Simulation summary

Calculations on the (101) iron monoxide surface (space group P4₂/mmc) (9.9 Å thick layer) with PBE (remark: not the ground state) yield a mean nearest-neighbour (NN) spacing of 1.889 Å, a slab thickness between the outermost nuclei of 9.315 Å and a minimum distance between any two atoms of 1.853 Å. With PBEsol, we obtain for the (110) tetragonal zircon bismuth vanadium tetraoxide surface (5.2 Å thick layer) a mean nearest-neighbour (NN) spacing of 1.798 Å, a slab thickness between the outermost nuclei of 4.468 Å and a minimum distance between any two atoms of 1.656 Å. With PBEsol, we obtain for the (100) surface of LiSr2ReO6 (space group I4/m) (11.0 Å film) a mean nearest-neighbour (NN) spacing of 1.960 Å, a slab thickness between the outermost nuclei of 11.08 Å and a minimum distance between any two atoms of 1.748 Å. With PBEsol, we obtain for the (110) surface of half-Heusler MgCuBi (space group F-43m) (6.7 Å film) a mean nearest-neighbour (NN) spacing of 2.667 Å, a slab thickness between the outermost nuclei of 4.897 Å and a minimum distance between any two atoms of 2.553 Å.